Simulation summary

| compound | symmetry | case | functional | result | observed |
|---|---|---|---|---|---|
| CuAu-ordered InGaSb2 | - | +1% (001) biaxial strain | LDA | calculated bandgap 0.00 eV | unstrained Ga0.5In0.5Sb (alloy, F-43m): band gap = 0.34 eV |
| SnSi2O6 | C2 | -1% uniaxial strain along [100] | MACE-MPA-0+D3(BJ) (machine-learned potential) | elastic strain energy 0.224 meV atom⁻¹; σ (uniaxial, tension positive) -0.506 GPa | - |
| trinickel phosphide (Ni3P) | No. 82 | - | revPBE | calculated bandgap 0.00 eV | band gap = 0 eV (a metal, no gap) |
| Sn2Si4C5Ge | P3m1 | +1.2% biaxial strain in the (10-10) plane | SevenNet-0 (machine-learned potential) | elastic strain energy 3.204 meV atom⁻¹; ⟨σ_∥⟩ (tension positive) 3.048 GPa | - |